DFT results

[ωB97X-D3(BJ)] gaseous WCl5(OMe2)⁻, triplet, anion of: pentachloro(dimethyl ether)tungsten: shortest W-Cl distance (center to ligand) = 2.285 Å, longest W-Cl distance (center to ligand) = 2.404 Å, W-O distance = 2.231 Å, smallest Cl-W-Cl angle = 88 degrees, largest Cl-W-Cl angle = 175 degrees, smallest Cl-W-O angle = 81 degrees
[ωB97X-D3(BJ)] gaseous WCl5(SMe2)⁻, triplet, anion of: pentachloro(dimethyl sulfide)tungsten: shortest W-Cl distance (center to ligand) = 2.350 Å, longest W-Cl distance (center to ligand) = 2.379 Å, W-S distance = 2.542 Å, smallest Cl-W-Cl angle = 90 degrees, largest Cl-W-Cl angle = 175 degrees, smallest Cl-W-S angle = 87 degrees
[ωB97X-D3(BJ)] gaseous WCl5(C2H4)⁻, triplet, anion of: pentachloro(ethylene)tungsten: shortest W-Cl distance (center to ligand) = 2.342 Å, longest W-Cl distance (center to ligand) = 2.366 Å, W-C distance (center to ligand) = 2.555 Å, smallest C2H4-W-Cl angle = 85 degrees, largest C2H4-W-Cl angle = 180 degrees, smallest Cl-W-Cl angle = 89 degrees
[ωB97X-D3(BJ)] gaseous WCl5(OMe2), name: pentachloro(dimethyl ether)tungsten: shortest W-Cl distance (center to ligand) = 2.243 Å, longest W-Cl distance (center to ligand) = 2.315 Å, W-O distance = 2.220 Å, smallest Cl-W-Cl angle = 88 degrees, largest Cl-W-Cl angle = 177 degrees, smallest Cl-W-O angle = 82 degrees
[ωB97X-D3(BJ)] gaseous WCl5(NEtMe), name: pentachloro(ethylmethylamido)tungsten: shortest W-Cl distance (center to ligand) = 2.295 Å, longest W-Cl distance (center to ligand) = 2.321 Å, W-N distance = 1.917 Å, smallest Cl-W-Cl angle = 88 degrees, largest Cl-W-Cl angle = 179 degrees, smallest Cl-W-N angle = 88 degrees
[ωB97X-D3(BJ)] gaseous WCl5(NHMe2), name: pentachloro(dimethylamine)tungsten: shortest W-Cl distance (center to ligand) = 2.257 Å, longest W-Cl distance (center to ligand) = 2.317 Å, W-N distance = 2.303 Å, smallest Cl-W-Cl angle = 89 degrees, largest Cl-W-Cl angle = 177 degrees, smallest Cl-W-N angle = 79 degrees
[ωB97X-D3(BJ)] gaseous WCl5(SMe), name: pentachloro(methanethiolato)tungsten: shortest W-Cl distance (center to ligand) = 2.267 Å, longest W-Cl distance (center to ligand) = 2.301 Å, W-S distance = 2.312 Å, smallest Cl-W-Cl angle = 84 degrees, largest Cl-W-Cl angle = 170 degrees, smallest Cl-W-S angle = 80 degrees
[ωB97X-D3(BJ)] gaseous WCl5(NCO)⁺, doublet, cation of: pentachloro(isocyanato)tungsten: shortest W-Cl distance (center to ligand) = 2.195 Å, longest W-Cl distance (center to ligand) = 2.440 Å, W-N distance = 1.882 Å, smallest Cl-W-Cl angle = 63 degrees, largest Cl-W-Cl angle = 158 degrees, smallest Cl-W-N angle = 85 degrees
[ωB97X-D3(BJ)] gaseous WCl3Br2, name: dibromotrichlorotungsten: shortest W-Cl distance (center to ligand) = 2.216 Å, longest W-Cl distance (center to ligand) = 2.295 Å, W-Br distance (center to ligand) = 2.381 Å, Br-W-Br angle = 118 degrees, smallest Br-W-Cl angle = 89 degrees, largest Br-W-Cl angle = 121 degrees
[PBE0-D3(BJ)] gaseous WCl5(C2H4): shortest W-Cl distance (centre to ligand) = 2.249 Å, longest W-Cl distance (centre to ligand) = 2.322 Å, W-C distance (centre to ligand) = 2.638 Å, intrinsic atomic orbital charge on the central W = 1.26 e, Bader charge on the central W = 2.32 e